First-principles data

1. strontium calcium oxide (Sr2CaO3) (#70), Sc_Ca center, 1 in 4: HSE06 (remark: doubtful: it includes the strain energy of another functional's geometry) substitution energy 0.61 eV
2. intermetallic Zr5RuCo4 (#123): HSEsol density of states within about 0.2 eV of the Fermi level 0.379 states/eV per atom, spin polarisation near the Fermi level 54.30 %, largest spin moment on one atom 1.735 μB
3. ordered In0.25Ga0.75, (100) film, about 8 Å thick ({110} on the underlying tetragonal axes), with Zn for the outermost Ga: HISS work function 4.35 eV
4. MoSeTe (#44): r2SCAN+rVV10 lattice constant a 3.422 Å, lattice constant b 27.59 Å, lattice constant c 5.908 Å, density 7.205 g/cm³, mean distance to the nearest neighbour 2.591 Å, mean spacing of the layers 6.897 Å
5. TlHSnF6 (#1), Sb_Sn center, 1 in 4: PBEsol calculated widest gap near the Fermi level 2.012 eV, calculated gap between filled and empty levels 0.431 eV
6. Ta3V2CN4 (#187), neutral C_N center (next to 6 Ta), 40-atom cell: rMS-RPBEl density of states within about 0.4 eV of the Fermi level 0.443 states/eV per atom
7. Ba4Cu2Au (C2/m): PET-OMat-S (machine-learned potential) formation energy -0.17 eV/atom
8. diindium pentatelluride (#1), Si_In center (site 2 of 2), 1 in 8: HSE06+D3(BJ) calculated widest gap near the Fermi level 0.823 eV, calculated gap between filled and empty levels 0.000 eV
9. intermetallic FeCo2Ni2 (#166): r²SCAN (remark: without LO-TO splitting) highest zone-center phonon frequency 292 cm-1
10. intermetallic Ti2Au3 (100) (#129), 11.8 Å film: PBEsol mean distance to the nearest neighbour 2.694 Å, distance between the film's outermost nuclei 10.19 Å, shortest distance between two atoms 2.635 Å
11. Fe2Pd6Ag, (001) film, about 8 Å thick (on the ordered crystal's own axes), with Co for the outermost Fe: PBEsol work function 4.70 eV
12. intermetallic V3PdCu (#107), neutral Va_Cu center, 25-atom cell, from the pure elements: BEEF-vdW (remark: doubtful: it includes the strain energy of another functional's geometry) formation energy 0.94 eV
13. Ti2VMoC4 (R3m), Mn substituting for V, 1 in 4: r²SCAN (remark: doubtful) net spin moment of the cell 3.297 μB
14. intermetallic Ag5Cu4 (#42): r2SCAN+SOC (remark: doubtful: it includes the strain energy of another functional's geometry) formation energy 0.10 eV/atom
15. intermetallic Zr2Ga (#194), neutral Zr_i center, 36-atom cell: TM density of states within about 0.4 eV of the Fermi level 0.881 states/eV per atom
16. chromium cobalt phosphide (CrCoP) (#62), Te_P center, 1 in 8: r²SCAN density of states within about 0.4 eV of the Fermi level 0.821 states/eV per atom, spin polarisation near the Fermi level 28.74 %, net spin moment of the cell 22.09 μB, largest spin moment on one atom 2.668 μB